First-principles data

gaseous Ni(NH2)2⁻, doublet, anion of: diamidonickel | ωB97X-D3(BJ) (remark: a structure keeps a stray imaginary mode) | zero-point energy 1.262 eV | harmonic wavenumber of the highest-frequency mode 3629 1/cm
removal of one fluorine atom from an isolated BFBr₂ molecule to leave BBr₂ | B2GP-PLYP-D3(BJ)//ωB97X-D3(BJ) (remark: not checked against measurements) | ΔE_diss(0 K) 6.95 eV
Mo(111)/Pca2_1-ZrO₂(111)/Mo(111) junction in short circuit, body-centred cubic Mo strained onto a film of 6 cation planes, atomically abrupt contacts, single-domain state, zero of polarisation at cubic fluorite | r2SCAN+rVV10 (remark: this method missed its lab check; the electrode is strained by up to 6.8%; includes any change in the interface's bonding) | change in electron Schottky barrier height on polarization reversal (P away from minus toward the electrode) -0.35 eV | change in electron Schottky barrier height on polarization reversal, scaled to a thick film (P away from minus toward the electrode) -0.29 eV | λ_eff -0.040 angstrom
adsorbed O₃ on an isolated S-deficient MoS₂ monolayer, one out of every 16 upper-face S atoms being absent, associative (non-dissociative) adsorption at 0.72 nm⁻² | HSE06-D3//r2SCAN+rVV10 (remark: not checked against measurements; at best metastable, as a reacted form is lower in r2SCAN+rVV10) | E_slab+ads − E_slab − E_ads,free -2.35 eV
AsH₃/cubic TaN(100) adsorption system (bare surface, distorted), associative (non-dissociative) adsorption at 0.65 nm⁻² | r2SCAN+rVV10 (remark: the thin slab distorts; the surface is metastable, as it has a lower form; at best metastable, as a reacted form is lower in r2SCAN+rVV10) | shortest As(adsorbate)-Ta(surface) bond length 2.71 angstrom | largest change in As-H bond length on adsorption -0.008 angstrom
conversion of adsorbed RuCl₄ and adsorbed silicon into adsorbed RuCl₃ and adsorbed SiCl on Ru(0001) | optB88-vdW//rev-vdW-DF2 (remark: this method puts whole depositions too far uphill) | reaction energy at infinite separation of the adsorbed species 0.27 eV
3C-SiC in F4̄3m, nickel replacing silicon (NiSi), spin state with total moment 2 μB for defect charge 0 and 3 μB for defect charge -1 | hybrid DFT (HSE06) | mass-weighted displacement ΔQ between charge states 0 and -1 0.65 amu^½ Å | largest atom displacement on changing charge state, 0/-1 0.04 angstrom
gaseous GeHBr2⁻, singlet, anion of: dibromogermyl radical | ωB97X-D3(BJ) | zero-point energy 0.231 eV
intact O₂ molecule in the interstitial space of amorphous In–Ga–Zn oxide (In/Ga/Zn = 3/2/1), in charge state 0, as molecular O₂ with triplet spin and no metal–oxygen bonds | DFT (r2SCAN) (remark: a learned potential made the glass) | O–O bond distance 1.212 angstrom | largest harmonic vibrational wavenumber with only the defect atoms free to move 1507 1/cm | average net Bader charge on that O -0.08 e
bulk antipolar orthorhombic (Pbca) HfO2 | r2SCAN+rVV10 (remark: not checked against measurements) | volume per cation 32.79 Å³ | energy above the bulk monoclinic (P21/c) polymorph 24.0 meV per cation
Cp-covered Al-terminated Al₃Ta(110), supercell area of 1.4 nm² | RPBE//rev-vdW-DF2 (remark: not checked against measurements; a forced packing, past saturation) | integral formation energy per adsorbate at 5.0 nm⁻², CH₄(g)/H₂(g) references 7.56 eV
SiBrN(CH₃)₂* → SiN(CH₃)₂* + Br* on the Si-terminated TaSi₂(101̄2) surface | optB88-vdW//rev-vdW-DF2 (remark: the same calculation in rev-vdW-DF2 missed its lab check) | barrier height from the adsorbed reactant to the transition state 0.58 eV
La,Al-codoped polar orthorhombic (Pca2_1) HfO₂ with La on 6.25% and Al on 6.25% of the cation sites and compensating vacancies on 3.12% of the O sites, zero stress, one Hf₂₈La₂Al₂O₆₂ special quasirandom structure (SQS) | DFT (PBEsol) (remark: not checked against measurements; the polar phase is strongly distorted) | mean electronic dielectric constant 4.98
CsCl-type IrAl(110) roughened by a half-monolayer strip of its own atoms between two straight steps, step-to-step spacing L ≈ 12.7 Å, 76 Å² periodic surface cell | r2SCAN + Boltzmann transport (remark: this method missed its lab check on pure metals) | 1 - p (0 for a specular surface) 0.436 | one surface's contribution to (ρ − ρ_0)d in a thick film, averaged over all current directions 18.95 μΩ cm nm | Δρ_∥·t per surface in the large-thickness limit (current parallel to the steps, along [001]) 11.30 μΩ cm nm | excess resistivity–thickness product per surface in the thick-film limit, with current along [11̄0] normal to the step edges 26.44 μΩ cm nm
ordered In₀.₁₂₅Al₀.₈₇₅N in Cm, tin replacing indium (SnIn), ordered alloy | hybrid DFT (HSE06) (remark: this charge state isn't settled) | r_min(Sn–N), charge state q = +1 2.01 angstrom | Δr(Sn) from the lattice site, q = +1 0.01 angstrom | r_min(Sn–N), charge state q = -1 2.11 angstrom | Δr(Sn) from the lattice site, q = -1 0.08 angstrom
Hf₀.₅Zr₀.₅O₂:Sc (Pca2₁, 6.25% cation-site substitution, 1.56% of O sites vacant for charge balance), (111)-oriented film, ε = 0% (biaxial), one Hf₁₅Zr₁₅Sc₂O₆₃ special quasirandom structure, monodomain, x1 along the long cell axis, x3 along P referenced to fluorite | DFT (r2SCAN) (remark: not checked against measurements) | second-order elastic constant C11 362 GPa | second-order elastic constant C22 392 GPa | second-order elastic constant C33 395 GPa | second-order elastic constant C23 130 GPa | second-order elastic constant C13 108 GPa | second-order elastic constant C12 142 GPa